Computed values

La4Sb2I3 in P-3m1, #164; r2SCAN+rVV10; density ρ: 5.86 g/cm3; E_compound − E_competing phases: 9 meV per atom; cohesion energy: 4.53 eV/atom; density of states at the Fermi level: 0.52 per eV per atom
La3Sb5O12 in I-43m, #217; r²SCAN; density ρ: 5.77 g/cm3; E_compound − E_competing phases: -44 meV per atom; cohesion energy: 5.30 eV/atom
CdAs2 in I4122; r2SCAN+rVV10; density ρ: 5.84 g/cm3; E_compound − E_competing phases: -26 meV per atom; cohesion energy: 2.61 eV/atom; vs lab value: density 5.8 g/cm³ (tetragonal)
Nd3AlO6 in Cmc21; HSE06+D3; density ρ: 6.46 g/cm3; E_compound − E_competing phases: 41 meV per atom
Zn4TeSe3 in I-42m; r2SCAN+rVV10; density ρ: 5.47 g/cm3; E_compound − E_competing phases: 14 meV per atom; cohesion energy: 2.91 eV/atom
CaNiSn in P21/c, #14; r²SCAN; density ρ: 5.37 g/cm3; E_compound − E_competing phases: 18 meV per atom; cohesion energy: 3.82 eV/atom; density of states at the Fermi level: 0.32 per eV per atom
Sr2Ga2O5 in Pbam, #55; r²SCAN; density ρ: 5.70 g/cm3; E_compound − E_competing phases: 62 meV per atom; cohesion energy: 5.11 eV/atom
K2SnS3 in P-1, #2; r²SCAN; density ρ: 2.69 g/cm3; E_compound − E_competing phases: -10 meV per atom; cohesion energy: 3.39 eV/atom
AgZnGaS3 in P21; r2SCAN+rVV10; density ρ: 4.56 g/cm3; E_compound − E_competing phases: 10 meV per atom; cohesion energy: 3.58 eV/atom
Cs2TiSe4 in C2/m, #12; r2SCAN+rVV10; density ρ: 4.14 g/cm3; E_compound − E_competing phases: 39 meV per atom; cohesion energy: 3.74 eV/atom
PdZnIn in Cmcm, #63; r2SCAN+rVV10; density ρ: 9.32 g/cm3; E_compound − E_competing phases: 27 meV per atom; cohesion energy: 3.36 eV/atom; density of states at the Fermi level: 0.27 per eV per atom
FeCo8 in I4/mmm, #139; r²SCAN; density ρ: 8.93 g/cm3; cohesion energy: 4.70 eV/atom; density of states at the Fermi level: 0.71 per eV per atom
AgSbCl4 in C2/c, #15; r2SCAN+rVV10; density ρ: 3.94 g/cm3; E_compound − E_competing phases: 43 meV per atom; cohesion energy: 2.76 eV/atom
CuTaO3 in C2/m, #12; r2SCAN+U; density ρ: 7.06 g/cm3; E_compound − E_competing phases: 29 meV per atom
Sc4HfN4 in I4/m, #87; r²SCAN; density ρ: 5.97 g/cm3; E_compound − E_competing phases: 58 meV per atom; cohesion energy: 6.52 eV/atom; density of states at the Fermi level: 0.26 per eV per atom
Mg3SeS2 in Cc, #9; r2SCAN+rVV10; density ρ: 2.54 g/cm3; E_compound − E_competing phases: 48 meV per atom; cohesion energy: 3.95 eV/atom
Ga4Bi3As in P-43m, #215; r2SCAN+rVV10; density ρ: 7.00 g/cm3; E_compound − E_competing phases: 47 meV per atom; cohesion energy: 2.92 eV/atom; density of states at the Fermi level: 0.03 per eV per atom
Ba5Ag6 in Cmmm, #65; r²SCAN; density ρ: 5.78 g/cm3; E_compound − E_competing phases: 10 meV per atom; cohesion energy: 2.75 eV/atom; density of states at the Fermi level: 0.61 per eV per atom
Sc2Co2Al in Immm, #71; r²SCAN; density ρ: 4.93 g/cm3; E_compound − E_competing phases: 38 meV per atom; cohesion energy: 4.58 eV/atom; density of states at the Fermi level: 0.57 per eV per atom
In4PbBi3 in I4/mcm, #140; r2SCAN+rVV10; density ρ: 9.23 g/cm3; E_compound − E_competing phases: 53 meV per atom; cohesion energy: 2.64 eV/atom; density of states at the Fermi level: 0.41 per eV per atom
EuSnI4 in P2/c, #13; r²SCAN; density ρ: 4.82 g/cm3; E_compound − E_competing phases: 34 meV per atom; cohesion energy: 2.91 eV/atom
Ca2Sb2Te5 in P-3m1, #164; r2SCAN+rVV10; density ρ: 5.43 g/cm3; E_compound − E_competing phases: 34 meV per atom; cohesion energy: 3.40 eV/atom
HfTa2Se6 in C2/m; r²SCAN; density ρ: 7.74 g/cm3; E_compound − E_competing phases: 45 meV per atom; cohesion energy: 5.26 eV/atom; density of states at the Fermi level: 0.52 per eV per atom
Hf2C in Fd-3m, #227; r²SCAN; density ρ: 12.41 g/cm3; cohesion energy: 7.55 eV/atom; density of states at the Fermi level: 0.321 per eV per atom